{"formula": "GaInO3", "sg": "R-3, no. 148", "xc": "PBE", "computed band gap [eV]": 1.76, "experiment": "GaInO3 (β-Ga2O3 type, C2/m): band gap = 3.3 eV (approximate)"}
{"formula": "La2YLuO6(11-20) surface", "sg": "P3m1, no. 156", "case": "7.6 Å slab", "xc": "MACE-MPA-0+D3(BJ) (machine-learned potential)", "surface energy [J/m²]": 1.37}
{"formula": "TiIn", "sg": "P4/mmm", "xc": "PBEsol", "volume [Å³ per atom]": 18.4}
{"formula": "Zr2SSe3", "sg": "Cm, no. 8", "case": "nanosheet, layer number N = 1", "xc": "rev-vdW-DF2", "electron effective mass [electron masses]": 0.38}
{"formula": "AlNbN2", "sg": "R-3m, no. 166", "case": "neutral Nb vacancy (VNb), 28-atom simulation cell", "xc": "PW91", "density of states within about 0.4 eV of the Fermi level [states/eV per atom]": 0.250}
{"formula": "TiNb4CN4", "sg": "C2/m", "case": "neutral Nb vacancy (next to 2 C and 4 N), 30-atom cell", "xc": "SCAN", "density of states within about 0.4 eV of the Fermi level [states/eV per atom]": 0.363}
{"formula": "InGaSe2", "sg": "Cm, no. 8", "case": "nanosheet, number of layers: 2", "xc": "PBE+D3(BJ)", "electron effective mass [electron masses]": 0.15}
{"formula": "Sb4S3Te3", "sg": "Cm", "case": "sheet, 3 layers", "xc": "r²SCAN+D4", "remark": "doubtful", "ionization energy [eV]": 5.73}
{"formula": "wurtzite InN(11-20) surface", "sg": "P63mc, no. 186", "case": "7.1 Å slab", "xc": "HSE06", "computed smallest direct gap [eV]": 1.412, "experiment": "bulk InN (wurtzite, P63mc): band gap = 0.69 eV (0 K)"}
{"formula": "BaSrF2ClI", "sg": "Pm, no. 6", "xc": "HSE06+D3(BJ)-ATM", "computed widest gap near the Fermi level [eV]": 5.470, "computed gap between filled and empty levels [eV]": 5.470}
{"formula": "FeTi2S4", "sg": "C2/m, no. 12", "xc": "PBE", "formation energy [eV per atom]": -1.20}
{"formula": "Sr3CaHg2Sn2", "sg": "P-4m2, no. 115", "xc": "PBE", "density [g/cm³]": 6.100, "mean distance to the nearest neighbour [Å]": 3.441, "lattice constant a [Å]": 5.678, "lattice constant c [Å]": 7.950, "mean distance from Sr to its 8 nearest neighbours [Å]": 3.481, "mean distance from Ca to its 8 nearest neighbours [Å]": 3.421}
{"formula": "Sn2Si3Ge5", "sg": "Imm2, no. 44", "xc": "r2SCAN", "volume [Å³ per atom]": 24.0}
{"formula": "SrCaTi2O6", "sg": "I-42m, no. 121", "case": "substitutional Na impurity at the Ca site (NaCa), 1 out of 4", "xc": "PET-OMat-S (machine-learned potential)", "substitution energy [eV]": 3.78}
{"formula": "PbF2(111) surface", "sg": "Fm-3m, no. 225", "case": "3.5 Å slab", "xc": "PBE", "surface energy [J/m²]": 0.29}
{"formula": "WC-type NbN(11-20) surface", "case": "5.9 Å slab", "xc": "PBEsol", "density of states within about 0.2 eV of the Fermi level [states/eV per atom]": 0.598}
{"formula": "Na3YCl6(11-20) surface", "sg": "R-3, no. 148", "case": "14.1 Å slab", "xc": "PBEsol", "mean distance to the nearest neighbour [Å]": 2.627, "distance between the film's outermost nuclei [Å]": 12.89, "shortest distance between two atoms [Å]": 2.509}
{"formula": "beta-RuP4", "case": "neutral P vacancy (VP) (site 2 of 6), 30-atom simulation cell", "xc": "PBEsol", "mean outward shift of the defect site's first shell of neighbours [Å]": -0.044, "largest shift of a host atom [Å]": 0.235}
{"formula": "Si3C", "sg": "P3m1, no. 156", "case": "substitutional P impurity at the C site (PC), 1 out of 9", "xc": "PBEsol", "density of states within about 0.4 eV of the Fermi level [states/eV per atom]": 0.234}
{"formula": "Ca3Ag3P2As", "sg": "P-62m", "xc": "PBEsol", "lattice constant a [Å]": 6.981, "lattice constant c [Å]": 4.191, "density [g/cm³]": 5.451, "mean distance to the nearest neighbour [Å]": 2.740, "mean distance from P to its 9 nearest neighbours [Å]": 2.853}
{"formula": "SiO2(010) surface", "sg": "Cc, no. 9", "case": "4.3 Å slab", "xc": "HSE06@PBE", "electron affinity [eV]": 2.27, "experiment": "SiO2 (amorphous): electron affinity = 0.9 eV (298 K)"}
{"formula": "zincblende SnGe(110) surface", "case": "slab thickness 8.8 Å, H-passivated", "xc": "PBE", "distance between the film's outermost nuclei other than H [Å]": 6.484, "shortest distance between two atoms other than H [Å]": 2.657}
{"formula": "NiAs-type SnCu", "sg": "P63/mmc, no. 194", "case": "substitutional Au impurity at the Cu site (AuCu), x_Au = 25%", "xc": "PBE", "density of states within about 0.4 eV of the Fermi level [states/eV per atom]": 0.315}
{"formula": "GaAlO3", "sg": "R32, no. 155", "case": "neutral Ga-on-Al antisite defect (GaAl), pure-element reservoirs, 40-atom supercell", "xc": "r2SCAN", "formation energy [eV]": 3.11}